DFT results

rev-vdW-DF2 gives Zn substituting for Cu (site 2 of 2) in Cu3SbTe4 in I-42m (1 in 12) (remark: doubtful: it includes the strain energy of another functional's geometry) an energy of substitution of -0.61 eV.
LDA predicts that Si-site Cd in ThSi2-type yttrium disilicide in I41/amd (1 of 20 replaced) (remark: doubtful: it includes the strain energy of another functional's geometry) has an energy of substitution of 0.24 eV.
PBEsol gives La-site Zr in Au4Ga3La2Zn in C222 (1 of 6 replaced) an energy of substitution of 1.93 eV.
rSCAN predicts that Ti-site Ni in n = 2 Ruddlesden–Popper O7Sr3Ti2 (1 of 4 replaced) (remark: doubtful: it includes the strain energy of another functional's geometry) has an energy of substitution of 8.11 eV.
vdW-DF3-opt2 predicts that Te-site Bi (site 1 of 3) in MoS5Te3W3 in P3m1 (1 of 9 replaced) (remark: doubtful: it includes the strain energy of another functional's geometry) has an energy of substitution of 0.86 eV.
HSE06 gives Ta-site Nb (site 1 of 2) in C4HfTa3 in I4/mmm (1 of 12 replaced) (remark: doubtful: it includes the strain energy of another functional's geometry) an energy of substitution of 0.10 eV.
PBEsol gives Ba-site K in BaCaNi2Si2 in P4mm (1 of 4 replaced) an energy of substitution of 1.23 eV.
HSE06 gives Bi-site Se in Bi2O9Si3 in P63/m (1 of 4 replaced) (remark: doubtful: it includes the strain energy of another functional's geometry) an energy of substitution of 5.16 eV.
r2SCAN gives Sn substituting for Ge in Zn2GeSiN4 in I-4 (1 in 4) an energy of substitution of 1.35 eV.
TM predicts that Co-site Fe in Al5CoSc in P4/mmm (1 of 4 replaced) has an energy of substitution of 0.57 eV.
HSE06 gives Se substituting for S (next to 2 Mg and 2 Zn) in MgZn3S4 in Pmm2 (1 in 16) an energy of substitution of 0.30 eV.
r2SCAN+rVV10 predicts that Se-site P in ordered Mg0.5Cd0.5Se in P-4m2 (1 of 16 replaced) (remark: doubtful: it includes the strain energy of another functional's geometry) has an energy of substitution of 2.85 eV.
HSE06 predicts that Al-site In in ordered Ga0.75Al0.25N in Fmm2 (1 of 4 replaced) has an energy of substitution of 3.58 eV.
LDA predicts that Se-site P (site 2 of 4) in GaIn2SSe2 in P3m1 (1 of 16 replaced) (remark: doubtful: it includes the strain energy of another functional's geometry) has an energy of substitution of 1.86 eV.
PBEsol gives Ga substituting for In (site 2 of 3) in In3Al2PSb4 in Cm (1 in 9) an energy of substitution of -0.13 eV.
r2SCAN predicts that Zn-site Ga (site 2 of 2) in MgO4SnZn2 in Cm (1 of 8 replaced) (remark: doubtful: it includes the strain energy of another functional's geometry) has an energy of substitution of -0.17 eV.
OFR2 gives Hf-site W in GeHfMo in P31m (1 of 9 replaced) (remark: doubtful: it includes the strain energy of another functional's geometry) an energy of substitution of 1.64 eV.
r2SCAN predicts that Ag substituting for Zn in MgZn2Al2 in I4/mmm (1 in 10) has an energy of substitution of 0.15 eV.
r2SCAN predicts that Ti-site Nb in L12 titanium trialuminide in Pm-3m (1 of 8 replaced) has an energy of substitution of 0.37 eV.
HSE06 predicts that Ga-site Si in GaTaV2 in P4/mmm (1 of 8 replaced) has an energy of substitution of -0.72 eV.
r2SCAN gives La-site Lu in AuInLaSr in F-43m (1 of 8 replaced) an energy of substitution of 0.39 eV.
PBEsol gives Nb-site Pd in L12 NbRu3 (1 of 8 replaced) (remark: doubtful) an energy of substitution of 1.80 eV.
WC gives Al-site Ge in AlC2Ta in P3m1 (1 of 9 replaced) (remark: doubtful: it includes the strain energy of another functional's geometry) an energy of substitution of 1.76 eV.
PBEsol gives Zr-site Ta in B6HfZr2 in P6/mmm (1 of 12 replaced) an energy of substitution of 0.91 eV.
TM gives Rh-site Zn in RhTi2 in I4/mmm (1 of 9 replaced) (remark: doubtful: it includes the strain energy of another functional's geometry) an energy of substitution of 1.58 eV.
HSE06 gives Ti-site Zr in ordered inverse spinel dimagnesium titanate (1 of 4 replaced) (remark: doubtful: it includes the strain energy of another functional's geometry) an energy of substitution of -0.40 eV.
PET-MAD-S 1.6 (machine-learned potential) predicts that Se-site Bi in Ag2BaGeSe4 in I222 (1 of 16 replaced) has an energy of substitution of 2.09 eV.
PET-OMAD-S+D3(BJ) (machine-learned potential) predicts that Mg-site Ba (12-fold site) in magnesium heptaboride (MgB7) in Imma (1 of 4 replaced) has an energy of substitution of 6.43 eV.
HSE06 gives Se-site C in rock-salt magnesium selenide in Fm-3m (1 of 27 replaced) (remark: doubtful: it includes the strain energy of another functional's geometry) an energy of substitution of 6.72 eV.
SG4 gives Zr-site Sc (site 4 of 4) in Te6Zr5 in P-3m1 (1 of 15 replaced) (remark: doubtful: it includes the strain energy of another functional's geometry) an energy of substitution of -0.49 eV.
PET-MAD-S 1.6 (machine-learned potential) predicts that Pb-site Be (site 2 of 2) in lead tetroxide (Pb3O4) in Pbam (1 of 12 replaced) has an energy of substitution of -1.74 eV.
r2SCAN gives Ge-site P (next to 3 Si and 1 Sn) in ordered Sn0.125Ge0.25Si0.625 in Pm (1 of 8 replaced) an energy of substitution of 0.35 eV.